First-principles data

MgB7 [Imma] | HSE06 | calculated smallest direct gap 2.48 eV
orthorhombic NaMgWN3 (sodium magnesium tungsten nitride) [Pca2_1] | HSE06 | calculated smallest direct gap 3.82 eV
rhombohedral MgSbTe2I [R-3m] | r2SCAN+rVV10 | calculated smallest direct gap 0.98 eV
orthorhombic GeSi3C4 [Pmn2_1] | HSE06+D3 | calculated smallest direct gap 3.46 eV | calculated band gap with SOC 3.19 eV | density 4.08 g/cm^3 | energy relative to the most stable decomposition products 83 meV/atom
monoclinic Sn5O6 (tin oxide) [P2_1/c] | HSE06 | calculated smallest direct gap 2.51 eV
triclinic EuMgHg10Se4S8 [P1] | HSE06 | calculated smallest direct gap 0.38 eV
monoclinic Cu2HgIn2S5 (copper mercury indium sulfide) [Cm] | r2SCANh | calculated smallest direct gap 0.62 eV | density 5.40 g/cm^3 | energy relative to the most stable decomposition products 14 meV/atom
triclinic Cs4Bi2O5 (cesium bismuth oxide) [P-1] | HSE06 | calculated smallest direct gap 3.66 eV
Cu2ThSe3 [Cmcm] | HSE06 | calculated smallest direct gap 1.07 eV | calculated band gap with SOC 0.82 eV
monoclinic Tl2GeO3 [Cc] | HSE06 | calculated smallest direct gap 3.31 eV
Cs3BiSe3 [P213] | HSE06 | calculated smallest direct gap 2.84 eV | calculated band gap with SOC 2.54 eV
chalcopyrite ZnGeP2 | HSE06 | calculated smallest direct gap 2.04 eV [expt.: smallest direct gap = 2.37 eV (chalcopyrite, 300 K, A transition, pseudodirect material)]
tetragonal La4O5Te [I-4m2] | HSE06 | calculated smallest direct gap 2.20 eV | calculated band gap with SOC 1.90 eV
tetragonal La2PdO4 (lanthanum palladium oxide) [I4_1/acd] | HSE06 | calculated smallest direct gap 1.44 eV | calculated band gap with SOC 1.39 eV | density 7.10 g/cm^3 | energy relative to the most stable decomposition products 23 meV/atom [expt.: La2PdO4 (I4/mmm): density = 7.177 g/cm³ (powder, X-ray)]
monoclinic SnTeO4F2 [P2_1/c] | HSE06 | calculated smallest direct gap 2.66 eV | calculated band gap with SOC 2.67 eV
NaB3As [P-3m1] | HSE06 | calculated smallest direct gap 3.90 eV
Sn2Ta2O7 [Fd-3m] | HSE06 | calculated smallest direct gap 2.43 eV
cubic Sr2ZrSiO6 [Fm-3m] | HSE06 | calculated smallest direct gap 5.43 eV | calculated band gap with SOC 5.40 eV
monoclinic La2MgPdO6 (lanthanum magnesium palladium oxide) [P2_1/c] | HSE06 | calculated smallest direct gap 3.42 eV | calculated band gap with SOC 3.38 eV
rock salt PbTe [Fm-3m] | HSE06 | calculated smallest direct gap 1.20 eV | calculated band gap with SOC 0.25 eV [expt.: smallest direct gap = 0.32 eV (rocksalt, 300 K, direct), band gap = 0.3 eV (rock-salt)]
orthorhombic As2Se3 [Pna2_1] | HSE06 | calculated smallest direct gap 2.45 eV | calculated band gap with SOC 2.20 eV [expt.: As2Se3 (amorphous): optical gap = 1.8 eV (300 K, optical absorption); As2Se3 (phase not stated): smallest direct gap = 2.2 eV (single crystal, optical absorption and photoconduction)]
rhombohedral Cu3TaTeSe3 [R3m] | HSEsol | calculated smallest direct gap 2.82 eV | density 6.55 g/cm^3 | energy relative to the most stable decomposition products -1 meV/atom
orthorhombic Sr2YAlO5 (strontium yttrium aluminum oxide) [Imma] | HSE06 | calculated smallest direct gap 4.39 eV
Ag2MgSiSe3S [Cm] | HSE06 | calculated smallest direct gap 1.99 eV